Simulation summary

| compound | symmetry | case | theory | remark | electron effective mass [m_0] |
|---|---|---|---|---|---|
| rhombohedral MgCd2Hg2Se5 (magnesium cadmium mercury selenide) | R3m | - | r2SCAN | - | 0.05 |
| orthorhombic GaMg2N4Sb | Pmn21 | - | PBEsol | - | 0.17 |
| CH4N2Se | P4/nmm | at 1 GPa | SOGGA11 | - | 1.05 |
| orthorhombic BN2Sc | Pmma | - | r2SCAN | - | 0.33 |
| C8H16N2O8S2 | P-1 | at 3 GPa | r2SCAN+D3(BJ) | - | 3.74 |
| triclinic C26H18Se2 | P-1 | pressurized to 2 GPa | HSE06+D3 | doubtful | 6.42 |
| orthorhombic O6Si2Ti | C222 | pressurized to 5 GPa | PBEsol | doubtful | 2.80 |
| RbLi2BiCl6 | R-3 | - | r2SCAN | - | 1.10 |